Simulation summary

hydroxylated monoclinic (-111) HfO2 with surface densities of 2.3 × 10¹⁴ cm⁻² terminal OH, 2.3 × 10¹⁴ cm⁻² bridging OH and 2.3 × 10¹⁴ cm⁻² H2O, surface O atom (bonded to 3 Hf, and to Ti of the adsorbate; 1.5 Å below the adsorbate-free surface's top heavy atom) beside the adsorbed product of the step O-H* + Ti(OiPr)4 → O-Ti(OiPr)3* + iPrOH, 0.76 nm⁻² coverage | r2SCAN on r2SCAN+rVV10 geometries (remark: the product may have lower forms) | ground-state partial charge on O from Bader analysis -1.34 e | Bader charge on O in the core-hole state, including the charge of the hole -0.83 e
hydroxylated monoclinic ZrO2 (-111) facet with 4.5 μ-OH groups per nm², O atom (bonded to H and C; donating an H bond to O) of intact adsorbed EtCOOH, 0.75 nm⁻² coverage | r2SCAN on r2SCAN+rVV10 geometries (remark: at best metastable, as a reacted form is lower; a bond of the surface opens) | ground-state partial charge on O from Bader analysis -1.25 e | Bader charge on O in the core-hole state, including the charge of the hole -0.71 e | increase in the adsorbate's Bader electron population with the core hole (an overestimate of the charge transfer) 0.17
hydroxylated hexagonal La2O3(0001) surface at a coverage of 10.0 OH nm⁻², surface O atom (bonded to 2 La, and to Ti of the adsorbate; 0.1 Å below the adsorbate-free surface's top heavy atom) beside the adsorbed product of the step O-H* + Ti(NMe2)4 → O-Ti(NMe2)3* + HNMe2, 0.83 nm⁻² coverage | r2SCAN on r2SCAN+rVV10 geometries (remark: one of several forms of this termination; the surface is metastable, as it has a lower form; the product may have lower forms) | ground-state partial charge on O from Bader analysis -1.21 e
(001)-oriented anatase TiO2 after surface hydroxylation (4.7 × 10¹⁴ terminal OH groups/cm²), O atom (bonded to P, and to Ti of the surface) of intact adsorbed BuPO3H2, 0.78 nm⁻² coverage | r2SCAN on r2SCAN+rVV10 geometries (remark: the real surface's full reconstruction is left out) | ground-state partial charge on O from Bader analysis -1.44 e | Bader charge on O in the core-hole state, including the charge of the hole -0.84 e | increase in the adsorbate's Bader electron population with the core hole (an overestimate of the charge transfer) 0.23
wurtzite ZnO in P63mc, Na on Zn's site next to interstitial Li, charge 0 | r2SCAN meta-GGA | average net Bader charge of 2 oxygen atoms at a distance of 1.7 Å from the defect centre -1.34 e | average net Bader charge of 2 oxygen atoms at a distance of 2.8 Å from the defect centre -1.31 e | average net Bader charge of 4 zinc atoms at a distance of 2.8 Å from the defect centre 1.25 e | average net Bader charge of 2 oxygen atoms at a distance of 2.9 Å from the defect centre -1.29 e | Zn Bader charge (one atom, 3.7 Å from the defect center) 1.25 e | average net Bader charge of 2 oxygen atoms at a distance of 3.7 Å from the defect centre -1.28 e
bare β-Ga2O3(010), surface O atom (bonded to Ga, and to Si of the adsorbate; 0.5 Å above the adsorbate-free surface's top heavy atom) beside reacted Si2Cl6 (split into Cl4Si2 (on O) and 2 × Cl (on Ga)), coverage 0.73 per nm² | r2SCAN on r2SCAN+rVV10 geometries (remark: the surface is metastable, as it has a lower form; other products may be lower) | ground-state partial charge on O from Bader analysis -1.47 e | Bader charge on O in the core-hole state, including the charge of the hole -0.88 e
bixbyite O3Y2, Al_Y-F_O pair, -1 charge state, on the yttrium site with 6 oxygen neighbors between 2.25 and 2.33 Å | r2SCAN meta-GGA | O Bader charge (one atom, 2.0 Å from the defect center) -1.58 e | O Bader charge (one atom, 2.2 Å from the defect center) -1.58 e | O Bader charge (one atom, 2.5 Å from the defect center) -1.59 e | O Bader charge (one atom, 2.6 Å from the defect center) -1.43 e | O Bader charge (one atom, 2.7 Å from the defect center) -1.44 e | average net Bader charge of 2 yttrium atoms at a distance of 3.3 Å from the defect centre 2.21 e